DFT results

At the PBEsol level, Sb_1 on Rh(110) shows a shortest interatomic distance to Rh at the top of the lowest hopping barrier of 2.49 angstrom, a transition-state height above the clean surface's topmost atom, for the lowest-barrier hop of 1.43 angstrom, a Bader charge in the transition state (TS) of the easiest hop of 0.41 e and an abs(μ_spin) on the adatom (Hirshfeld, easiest-hop saddle) of 0.00 μ_B.